First-principles data

monoclinic-phase HfO2 (-111), bare prior to replacing O with 2 Cl (1.5 per square nanometre), recoil ejection of HfCl from the surface, outward normal kick, whole HfCl moiety with shared ligands, anchored by 6 Hf-O, 1 Hf-Cl and 1 Cl-Hf bonds, Hf 2.49 Å below the highest atom, 1.31 nm² cell, 0 K by HSE06 on r²SCAN geometries (remark: not checked against measurements) → frozen-atom removal energy (to take neutral HfCl far away with every atom frozen) 21.57 eV